Calculated properties

Ga1 La2 Zn1 (Fm-3m, #225) was studied in r2SCAN, where its d_NN(La–Ga) equals 3.26 Å and its d_NN(La–Zn) equals 3.26 Å.